DFT results

At the PBEsol+DMFT level, CoPtCu12 (R-3) (remark: not the ground state) shows a largest lasting magnetic moment of any d shell in the paramagnetic regime of 1.181 Bohr magnetons, a largest instantaneous d-shell moment m_inst of 1.661 Bohr magnetons and a quasiparticle mass renormalization of 2.330.
According to r²SCAN, the (110) TaNbWMo surface (P4mm) (9.0 Å film) has a surface formation energy of 2.89 J/m².
At the GGA-PBEsol level, the (100) Ba4Sr4Ca5 surface (I4/m) (22.2 Å film) shows a vacuum work function of 2.40 eV.
According to PBEsol+DMFT, the (110) NbIr4Al5 surface (P4/mmm) (4.2 Å film) has a computed bandgap of 0.00 eV.